First-principles data

GaP, O-vacancy pair (OP–VGa), charge 0, C3v symmetry / HSE06 at r2SCAN's lattice / average O–Ga bond length (3 bonds of the defect O, 64-site supercell, single k-point): 1.988 Å
GaAs, O dopant on an As site (OAs), charge +1, C3v symmetry / r²SCAN / average O–Ga bond length (3 bonds of the defect O, 64-site supercell, single k-point): 2.024 Å / total magnetic moment (spin contribution): 0 μB